Simulation summary

Calculations on Cr3OsO8 (space group C2/m) with DFT (r2SCAN) yield a net moment of 0.00 μB per atom. Calculations on Rb2Fe3U2O10 (space group P1) with DFT-PBEsol (remark: the magnetic order is undecided) yield a net moment of 0.23 μB per atom. Calculations on AcSCl (space group Pnma) with DD-r²SCANH with spin-orbit coupling yield a computed band gap of 4.90 eV. Calculations on orthorhombic PbPoS₃ (space group #62) with r²SCAN+rVV10 yield a volume of 25.9 Å³ per atom.